the gas-phase dissociation FeI2(CO)4 → FeI2(CO)3 + CO; ωB97M-V//ωB97X-D3(BJ) (remark: not checked against measurements; a ground state's spin is unsure); bond dissociation energy at 0 K: 1.05 eV